Simulation summary

Calculations on LiCaSeCl (space group R3m) with PET-OMAD-S (machine-learned potential) yield an E_f of -1.69 eV/atom. With SOGGA, we obtain for Ag1 Co4 Zn1 Zr4 (space group C2/m) an E_f of -0.29 eV/atom. With r²SCAN, we obtain for Cu3 Ni1 (space group Pmmm) an E_f of 0.03 eV/atom. With MACE-MPA-0 (machine-learned potential), we obtain for Li1 Na1 Te1 (space group P4/nmm) an E_f of -1.02 eV/atom. Calculations on Pb5 Se3 Te2 (space group C2/m) with PET-OMAD-S (machine-learned potential) yield an E_f of -0.46 eV/atom. With HSE, we obtain for Ca3AuAl3Ge2 (space group P-62m) (remark: doubtful: it includes the strain energy of another functional's geometry) an E_f of -0.64 eV/atom. Calculations on Sc2SnSiO7 (space group Cm) with r²SCAN yield an E_f of -3.02 eV/atom. With GGA-PBEsol, we obtain for Hf2 N2 Te1 (space group P6_3/mmc) an E_f of -1.58 eV/atom.